Calculated properties

With PET-MAD-S 1.6 (machine-learned potential), we obtain for SrPbSe2 in R-3m, no. 166 an elastic constant C44 of 38.99 GPa, a Poisson's ratio (Hill average) of 0.245, a longitudinal speed of sound in a polycrystal of 3.701 km/s, a transverse speed of sound in a polycrystal of 2.151 km/s and an elastic Debye temperature of 228.0 K. With PET-OMat-S (machine-learned potential), we obtain for Sn2GeSi5 in P3m1, no. 156 an elastic constant C44 of 36.23 GPa, a Poisson's ratio (Hill average) of 0.237, a Vickers hardness (empirical estimate) of 6.144 GPa, a longitudinal speed of sound in a polycrystal of 5.551 km/s, a transverse speed of sound in a polycrystal of 3.260 km/s and an elastic Debye temperature of 370.8 K. Calculations on In3P2As in I-4m2, no. 119 with GFN1-xTB (tight binding) yield an elastic constant C44 of 26.13 GPa, a Poisson's ratio (Hill average) of 0.349, a Vickers hardness (empirical estimate) of 3.150 GPa, a longitudinal speed of sound in a polycrystal of 4.277 km/s, a transverse speed of sound in a polycrystal of 2.058 km/s and an elastic Debye temperature of 229.5 K. With DFT (r2SCAN), we obtain for CdPbP2 in I-42d, no. 122 an elastic constant C44 of 36.34 GPa, a Poisson's ratio (Hill average) of 0.297, a longitudinal speed of sound in a polycrystal of 3.950 km/s, a transverse speed of sound in a polycrystal of 2.123 km/s and an elastic Debye temperature of 235.0 K. Calculations on BaAlGa2Si in I4mm with PET-MAD-S 1.6 (machine-learned potential) yield an elastic constant C44 of 44.85 GPa, a highest zone-centre vibration of the computed cell of 338.2 cm⁻¹, an energy of mixing from BaGa3Si and BaAl3Si in the I4mm structure of 6.305 meV/atom, a Poisson's ratio (Hill average) of 0.269, a longitudinal speed of sound in a polycrystal of 4.374 km/s and a transverse speed of sound in a polycrystal of 2.459 km/s. Calculations on Ta2CO in P4/mmm with MACE-MPA-0 (machine-learned potential) yield an elastic constant C44 of 87.37 GPa, a Poisson's ratio (Hill average) of 0.357, a longitudinal speed of sound in a polycrystal of 6.327 km/s, a transverse speed of sound in a polycrystal of 2.983 km/s and an elastic Debye temperature of 447.1 K. With PET-MAD-S 1.6 (machine-learned potential), we obtain for NaLiS in P42/mmc, no. 131 an elastic constant C44 of 8.54 GPa, a Poisson's ratio (Hill average) of 0.308, a longitudinal speed of sound in a polycrystal of 5.668 km/s, a transverse speed of sound in a polycrystal of 2.983 km/s and an elastic Debye temperature of 368.3 K. With MACE-MPA-0 (machine-learned potential), we obtain for HfTaIn4 in P4/mmm an elastic constant C44 of 23.09 GPa and a Poisson's ratio (Hill average) of 0.356. With PET-MAD-S 1.6 (machine-learned potential), we obtain for In6GaSb7 in R3m, no. 160 an elastic constant C44 of 19.28 GPa, a Poisson's ratio (Hill average) of 0.289, a Vickers hardness (empirical estimate) of 3.279 GPa, a longitudinal speed of sound in a polycrystal of 3.614 km/s, a transverse speed of sound in a polycrystal of 1.969 km/s and an elastic Debye temperature of 201.6 K. Calculations on Ga7P2Bi2Sb3 in R3m, no. 160 with SevenNet-l3i5 (machine-learned potential) yield an elastic constant C44 of 18.98 GPa, a Poisson's ratio (Hill average) of 0.302, a longitudinal speed of sound in a polycrystal of 3.455 km/s, a transverse speed of sound in a polycrystal of 1.839 km/s and an elastic Debye temperature of 202.8 K. Calculations on TaV3P2 in I4mm, no. 107 with PET-OMat-S (machine-learned potential) yield an elastic constant C44 of 97.34 GPa and a Poisson's ratio (Hill average) of 0.338. Calculations on stannite Ag2CdGeSe4 in I-42m with DFT-PBEsol yield an elastic constant C44 of 20.71 GPa, a Poisson's ratio (Hill average) of 0.379, a longitudinal speed of sound in a polycrystal of 3.629 km/s, a transverse speed of sound in a polycrystal of 1.603 km/s and an elastic Debye temperature of 182.5 K. Calculations on B3P2N in P3m1, no. 156 with PET-OMat-S (machine-learned potential) yield an elastic constant C44 of 144.2 GPa, a Poisson's ratio (Hill average) of 0.226, a Vickers hardness (empirical estimate) of 18.98 GPa, a longitudinal speed of sound in a polycrystal of 10.76 km/s, a transverse speed of sound in a polycrystal of 6.400 km/s and an elastic Debye temperature of 986.7 K. Calculations on CsLiSnCl6 in P312 with DFT-PBEsol yield an elastic constant C44 of 6.27 GPa, a Poisson's ratio (Hill average) of 0.311, a longitudinal speed of sound in a polycrystal of 2.785 km/s, a transverse speed of sound in a polycrystal of 1.458 km/s and an elastic Debye temperature of 153.8 K. With DFT-PBEsol, we obtain for MgRh2CuB in P4/mmm an elastic constant C44 of 40.17 GPa, a Drude plasma energy (mean over directions) of 2.292 eV, a Drude plasma energy (in the basal plane) of 2.262 eV, a Drude plasma energy (along c) of 2.351 eV, a resistivity times mean free path, ρλ (mean over directions) of 54.47 10⁻¹⁶ Ω m² and a resistivity times mean free path, ρλ (in the basal plane) of 58.88 10⁻¹⁶ Ω m². With DFT-PBEsol, we obtain for ScZrNi2 in Fm-3m, no. 225 an elastic constant C44 of 46.52 GPa, a Poisson's ratio (Hill average) of 0.352, a longitudinal speed of sound in a polycrystal of 5.361 km/s, a transverse speed of sound in a polycrystal of 2.559 km/s and an elastic Debye temperature of 343.0 K. Calculations on LaHf2Ni in P4/mmm, no. 123 with PET-OMat-S (machine-learned potential) yield an elastic constant C44 of 28.91 GPa, a Poisson's ratio (Hill average) of 0.315, a longitudinal speed of sound in a polycrystal of 3.299 km/s, a transverse speed of sound in a polycrystal of 1.714 km/s and an elastic Debye temperature of 205.4 K. With DFT-PBEsol, we obtain for PdInSn in F-43m, no. 216 an elastic constant C44 of 30.13 GPa, a Poisson's ratio (Hill average) of 0.355, a longitudinal speed of sound in a polycrystal of 3.858 km/s, a transverse speed of sound in a polycrystal of 1.827 km/s and an elastic Debye temperature of 219.2 K. With PET-MAD-S 1.6+D3(BJ) (machine-learned potential), we obtain for Lu3Se2SF3 in R32 an elastic constant C44 of 48.74 GPa, a Poisson's ratio (Hill average) of 0.291, a longitudinal speed of sound in a polycrystal of 4.533 km/s, a transverse speed of sound in a polycrystal of 2.462 km/s and an elastic Debye temperature of 320.0 K. With PET-OMAD-S (machine-learned potential), we obtain for Ti6CuTe2 in P-62m, no. 189 an elastic constant C44 of 64.04 GPa, a Poisson's ratio (Hill average) of 0.294, a longitudinal speed of sound in a polycrystal of 5.525 km/s, a transverse speed of sound in a polycrystal of 2.982 km/s and an elastic Debye temperature of 384.6 K. With MACE-MPA-0 (machine-learned potential), we obtain for ZrIr2Zn in P4/mmm, no. 123 an elastic constant C44 of 103.0 GPa, a Poisson's ratio (Hill average) of 0.310, a longitudinal speed of sound in a polycrystal of 4.921 km/s, a transverse speed of sound in a polycrystal of 2.581 km/s and an elastic Debye temperature of 342.9 K. Calculations on TiCo4Ga in F-43m with DFT-PBEsol yield an elastic constant C44 of 85.19 GPa, a largest spin moment on one atom of 0.551 μB, a Poisson's ratio (Hill average) of 0.312, a longitudinal speed of sound in a polycrystal of 5.770 km/s, a transverse speed of sound in a polycrystal of 3.013 km/s and an elastic Debye temperature of 443.6 K. Calculations on Lu10CuAu in I4/mmm, no. 139 with PET-OMat-S (machine-learned potential) yield an elastic constant C44 of 34.98 GPa, a Poisson's ratio (Hill average) of 0.275, a longitudinal speed of sound in a polycrystal of 2.822 km/s, a transverse speed of sound in a polycrystal of 1.573 km/s and an elastic Debye temperature of 174.5 K. Calculations on YScPdCu in F-43m, no. 216 with DFT-PBEsol yield an elastic constant C44 of 27.85 GPa, a Drude plasma energy (mean over directions) of 5.393 eV, a resistivity times mean free path, ρλ (mean over directions) of 9.154 10⁻¹⁶ Ω m², a Poisson's ratio (Hill average) of 0.366, a longitudinal speed of sound in a polycrystal of 4.519 km/s and a transverse speed of sound in a polycrystal of 2.077 km/s. With PBEsol+SOC, we obtain for MgPo in F-43m, no. 216 an elastic constant C44 of 11.88 GPa, a Poisson's ratio (Hill average) of 0.367, a longitudinal speed of sound in a polycrystal of 2.769 km/s, a transverse speed of sound in a polycrystal of 1.268 km/s and an elastic Debye temperature of 127.9 K. With PET-OMAD-S (machine-learned potential), we obtain for Ti5Zn in P4/mmm, no. 123 (remark: doubtful: it relaxed to a cell whose proportions differ from the given one's by over 8%) an elastic constant C44 of 60.82 GPa, a Poisson's ratio (Hill average) of 0.356, a longitudinal speed of sound in a polycrystal of 5.208 km/s, a transverse speed of sound in a polycrystal of 2.464 km/s and an elastic Debye temperature of 327.3 K. With PET-MAD-S 1.6 (machine-learned potential), we obtain for Cs4Li4Te3S in I4mm, no. 107 an elastic constant C44 of 7.49 GPa, a Poisson's ratio (Hill average) of 0.228, a longitudinal speed of sound in a polycrystal of 2.690 km/s, a transverse speed of sound in a polycrystal of 1.597 km/s and an elastic Debye temperature of 164.1 K. With PET-MAD-S 1.6 (machine-learned potential), we obtain for NaSrGaF6 in P312, no. 149 an elastic constant C44 of 37.35 GPa, a Poisson's ratio (Hill average) of 0.325, a longitudinal speed of sound in a polycrystal of 4.959 km/s, a transverse speed of sound in a polycrystal of 2.526 km/s and an elastic Debye temperature of 345.2 K. With PET-MAD-S 1.6+D3(BJ) (machine-learned potential), we obtain for Sr2PtSe in R-3m, no. 166 an elastic constant C44 of 37.26 GPa, a Poisson's ratio (Hill average) of 0.247, a longitudinal speed of sound in a polycrystal of 3.592 km/s, a transverse speed of sound in a polycrystal of 2.081 km/s and an elastic Debye temperature of 223.3 K. Calculations on Ta2V2CN in P3m1 with PET-OMAD-S (machine-learned potential) yield an elastic constant C44 of 64.79 GPa, a Poisson's ratio (Hill average) of 0.326, a longitudinal speed of sound in a polycrystal of 5.606 km/s, a transverse speed of sound in a polycrystal of 2.847 km/s and an elastic Debye temperature of 415.6 K. Calculations on ScV2Al4 in I4/mmm, no. 139 with SevenNet-0 (machine-learned potential) yield an elastic constant C44 of 31.53 GPa, a Poisson's ratio (Hill average) of 0.354, a longitudinal speed of sound in a polycrystal of 6.829 km/s, a transverse speed of sound in a polycrystal of 3.245 km/s and an elastic Debye temperature of 429.1 K. Calculations on Pt8Cu in I4/mmm, no. 139 with EAM (force field) yield an elastic constant C44 of 91.52 GPa, a Poisson's ratio (Hill average) of 0.381, a longitudinal speed of sound in a polycrystal of 4.276 km/s, a transverse speed of sound in a polycrystal of 1.875 km/s and an elastic Debye temperature of 258.2 K.